Computed values

Within PBEsol on r2SCAN+rVV10 geometries, a free-standing (101) film of 6 cation layers cut from tetragonal (P42/nmc) Hf0.5Zr0.5O2 (indexed on a 3.6 × 3.6 × 5.2 Å cell, Hf and Zr in alternate planes, bare, doped with 2 Lu for Hf and 1 O vacancy per 45 Å² cell, dopants in the outermost cation layer) (remark: not checked against measurements; the doped film is only metastable) is found to have a solution energy of Lu taking up bixbyite Lu2O3 and giving off monoclinic HfO2 of -0.499 eV per Lu and an E_vac offset change vs. undoped film (dopant-side face − far face) of -0.33 eV.